Tl3GaAl4 [No. 166] by GGA-PBE (remark: doubtful: it includes the strain energy of another functional's geometry) -> formation energy referenced to the R-3m phases of GaAl and TlAl 42.34 meV/atom
TlGaAl2 [No. 10] by MACE-MPA-0 (machine-learned potential) -> formation energy referenced to the R-3m phases of GaAl and TlAl 67.88 meV/atom